Formula; Symmetry; System; Method; Computed width of the largest electronic gap close to E_F [eV]; Computed energy of the lowest unoccupied state relative to the highest occupied state [eV]
HfSnSi2O8; I-4m2; Sb substitutional on Sn (SbSn), 1 out of 4; PBE; 1.261; 0.000
Sc2Ge2Te5; P-3m1; -; HSE06; 1.034; 1.034
ordered Sc0.5In0.5N; Pmm2; -; PBE0; 3.182; 3.182
Ga2Al3NP4; Cm; Sn substitutional on Ga (SnGa) (next to 4 P), 1 out of 6; AM05; 1.032; 0.000